First-principles data

[GGA-PBEsol] Nb_5 cluster on monolayer MoSe₂, putative global minimum, unreacted with the surface (remark: the same calculation in r2SCAN+rVV10 missed its lab check; rests on an intact structure that is metastable against reacting with the surface; the program warned about an electronic state): energy to split into adsorbed clusters of 3 and 2 atoms = 4.08 eV